Calculated properties

Sr2ScSbO6 (R-3, #148) | PBEsol | total (electronic + ionic) dielectric constant 24.5 [observed: Sr2ScSbO6 (tetragonal): static permittivity 12.5 (at 1 MHz)]